PBE run on monoclinic ordered Ga0.5Al1.5BP3 in Cm, No. 8, (100) in-plane biaxial strain of -4.5% finished: harmonic mean of the directional hole effective masses = 0.391 m_e, strain energy per atom = 45.09 meV atom⁻¹, half-trace of the in-plane stress tensor (compression negative) = -9.614 GPa
revPBE run on tetragonal Ni2MnFe in P4/mmm, No. 123 finished: theoretical electronic band gap = 0.00 eV
MACE-MPA-0 (machine-learned potential) run on CsCl-type TiZn finished: bulk modulus = 107 GPa
HSE06@PBE run on LaLuAl2O6 in P4/mmm, at 10 GPa finished: theoretical electronic band gap = 5.00 eV